First-principles data

| compound | symmetry | method | result |
|---|---|---|---|
| HfTa2Nb3C6 | P4mm | SCAN+rVV10 | D(E) averaged from about 0.4 eV below to about 0.4 eV above EF 0.324 states/eV per atom |
| Hf3Zr2TiSn2 | Fmmm | HISS | D(E) averaged from about 0.4 eV below to about 0.4 eV above EF 0.717 states/eV per atom; highest phonon frequency at q = 0 for the cell used in the calculation 200.5 cm⁻¹ |
| AuLiPd6Pt4 | I4/mmm, No. 139 | HSE06 | D(E) averaged from about 0.4 eV below to about 0.4 eV above EF 0.876 states/eV per atom |
| AgZr2 | Immm, No. 71 | PBEsol | D(E) averaged from about 0.4 eV below to about 0.4 eV above EF 0.786 states/eV per atom; highest phonon frequency at q = 0 for the cell used in the calculation 211.0 cm⁻¹ |